formula & symmetry & case & theory & remark & result \\
\hline
Br adsorbed on clean Si(100)-p(2×2) with tilted dimers, 8.5 atoms/nm² & - & 1.18 nm² slab cell & r2SCAN+rVV10 & a rebuilt layer, which a real surface needn't reach; this method missed its lab check on level shifts & shift of the vacuum level from the unmodified surface (against the potential deep in the slab) 0.44 eV \\
the reaction SiBr* → Br* + Si* on Si/Ti-terminated C54-TiSi2(131) (axes a < b < c) & - & - & optB88-vdW//rev-vdW-DF2 & not checked against measurements & reaction energy (each species adsorbed separately) -1.38 eV \\
gas-phase reaction MgCp2 + H2O → MgCp(OH) + CpH & - & - & transition-state theory on r2SCAN-D4//PBE0-D3(BJ) & not checked against measurements; the saddle lies below the separated products; the barrier from the reactants' complex may be much higher & log10 of the rate per molecule in s⁻¹ under 100 Pa of the co-reactant (200 °C) 2.2; log10 of the rate per molecule in s⁻¹ under 100 Pa of the co-reactant (300 °C) 2.4; log10 of the rate per molecule in s⁻¹ under 100 Pa of the co-reactant (400 °C) 2.6 \\
clean Mo(110) & - & (diisopropylamino)silane adsorbed, in-plane cell area 1.12 nm² & transition-state theory on optB88-vdW//r2SCAN+rVV10 & not checked against measurements & Arrhenius activation energy of molecular desorption (250 °C) 2.78 eV; log10 of the rate constant of molecular desorption in s⁻¹ (150 °C) -14.5; log10 of the rate constant of molecular desorption in s⁻¹ (250 °C) -8.2; log10 of the rate constant of molecular desorption in s⁻¹ (350 °C) -3.9; log10 of the rate constant of molecular desorption in s⁻¹ (450 °C) -0.8 \\
amorphous InGaZnO4 of low density (5.24 g/cm³) & - & O atom (bonded to 1 In, 1 Ga and 1 Zn at 1.81 to 2.04 Å), defect-free, quenched sample 7 & LAK on r2SCAN geometries & such values missed their lab check; a learned potential made the glass & quadrupole coupling C_Q of ¹⁷O 5.26 MHz \\
gas-phase reaction TiH(NEtMe)3 → Ti(NEtMe)2 + HNEtMe & - & - & ωB97M-V//PBE0-D3(BJ) & not checked against measurements; the saddle lies below the separated products; the program warned about an electronic state; the products need a change of spin & activation enthalpy at 298 K (one step) 197.7 kJ/mol; Gibbs energy of activation at 298 K and 1 bar (one step) 195 kJ/mol; Gibbs energy of activation at 500 K and 1 bar (one step) 194 kJ/mol; Gibbs energy of activation at 700 K and 1 bar (one step) 194 kJ/mol \\
polar dissociation of an isolated TaCl5(PH3) molecule to TaCl4(PH3)⁺ and Cl⁻ by electron impact & - & - & ωB97M-V//ωB97X-D3(BJ) & not checked against measurements & thermochemical threshold energy at 0 K 6.91 eV \\
beta-Si3N4 & P63/m & interstitial Ir, net spin 1 μB at charge 0 and 0 μB at charge -1 & DFT-HSE06 & the carrier changes its orbital on the way; from an extrapolated curve; such barriers missed their lab check, and real ones can be far lower & classical capture barrier from the configuration-coordinate curves (hole capture at charge -1) 0.75 eV \\
gaseous Hacac & - & Hacac: acetylacetone (enol) & PBE0-D3(BJ) & - & shortest C-H distance 1.080 Å; longest C-H distance 1.09 Å; shortest C-C distance 1.370 Å; longest C-C distance 1.50 Å; shortest C-O distance 1.240 Å; longest C-O distance 1.31 Å \\
Ta4N3 & I4/mmm, #139 & Ru incorporated on the Ta sublattice, ordered alloy, ground-state site among the inequivalent ones & optB86b-vdW on r2SCAN geometries & not checked against measurements & solution energy (against bulk Ru and bulk Ta) 2.31 eV \\
wurtzite-type AlN with calcium substituted on 4.17% and germanium on 4.17% of the cation sites & - & fully relaxed, single Al44Ca2Ge2N48 SQS & r2SCAN+rVV10 & - & mean Bader charge of Al 2.50 e; mean Bader charge of Ca 1.42 e; mean Bader charge of Ge 2.07 e; mean Bader charge of N -2.44 e \\
AuLi2Sb & F-43m, #216 & relaxed using the r2SCAN functional & PBEsol + Boltzmann transport with a constant relaxation time & the same calculation in r2SCAN missed its lab check on Hall coefficients for a constant mean free path; the lattice has imaginary phonons at 295 K in one or more functionals & ordinary weak-field Hall coefficient at 295 K (negative if electron-like) -7.99 ×10⁻¹⁰ m³/C \\
the gas-phase dissociation Si(OMe)2⁺ → Si(OMe)⁺ + OCH3 & - & - & ωB97M-V//ωB97X-D3(BJ) & not checked against measurements & dissociation energy at 0 K 2.23 eV \\
organosilica glass (SiCOH) with Si:CH3 = 3:1 (model composition Si30C10O55H30) & - & reaction Si-CH3 + HCl → Si-Cl + CH4 of one molecule with one Si-CH3 bond, saddle-point configuration for a single 1.84 Å bond chosen for a low saddle-point energy, nearest neighbours 3 O and 1 C for the attacked Si, 3 H and 1 Si for the leaving C, angles to the bond at the latter 110°, 111° and 112° & r2SCAN+rVV10 & the glass is a bond-switching model & imaginary wavenumber with the rest of the glass held still 267 cm-1; distance from the attacked Si to the leaving C 2.16 Å; distance from the attacked Si to the molecule's Cl 2.60 Å; distance from the molecule's Cl to the transferred H 1.85 Å; distance from the leaving C to the transferred H 1.20 Å \\
MgO & Fm-3m, #225 & Sb incorporated on the Mg sublattice, defect charge +1, concentration 1e20 cm⁻³, carrier-phonon scattering not included & HSE06 (partly with r2SCAN force constants) + T-matrix and Boltzmann transport & the same calculation in r2SCAN missed its lab check on dopants that give free carriers; the defect's scattering is probably a little low & mean phonon-defect scattering rate (2 THz) 2.0 ns⁻¹; mean phonon-defect scattering rate (3 THz) 22 ns⁻¹; mean phonon-defect scattering rate (4 THz) 340 ns⁻¹; mean phonon-defect scattering rate (6 THz) 200 ns⁻¹; mean phonon-defect scattering rate (8 THz) 150 ns⁻¹; mean phonon-defect scattering rate (12 THz) 190 ns⁻¹ \\
gaseous OsO2F⁺ & - & singlet, cation of: fluorodioxoosmium & ωB97X-D3(BJ) & - & harmonic wavenumber (mode 1 of 6 in ascending order) 106 cm-1; harmonic wavenumber (mode 2 of 6 in ascending order) 213 cm-1; harmonic wavenumber (mode 3 of 6 in ascending order) 363 cm-1; harmonic wavenumber (mode 4 of 6 in ascending order) 807 cm-1; harmonic wavenumber (mode 5 of 6 in ascending order) 1083 cm-1; harmonic wavenumber (mode 6 of 6 in ascending order) 1172 cm-1 \\